r²SCAN+rVV10 run on strontium calcium zinc germanide Sr2CaZn2Ge2 (R-3m, #166) finished: plasma energy = 1.71 eV, √⟨v_F²⟩ = 3.05 ×10⁵ m/s, figure of merit ρ_0λ = 53.1 ×10⁻¹⁶ Ω m², ω_p,min = 1.42 eV, largest principal value of ω_p = 1.84 eV, product of resistivity and electron mean free path along the most favourable axis = 45.9 ×10⁻¹⁶ Ω m²
r²SCAN run on intermetallic ScRh6Al5 (Cmmm, #65) finished: formation enthalpy = -1.16 eV atom⁻¹
r²SCAN run on ruthenium tantalum germanide Ru2TaGe (I4/mmm, #139) finished: 4p orbital population per Ge atom (occupied states) = 2.8, occupied Ge 4p band center relative to the Fermi level = -5.35 eV
r²SCAN+rVV10 run on La6IrP2Se3 (C2/m) finished: V_zz(P) = 0.78 ×10²¹ V/m², electric field gradient asymmetry η at the phosphorus nucleus = 0.82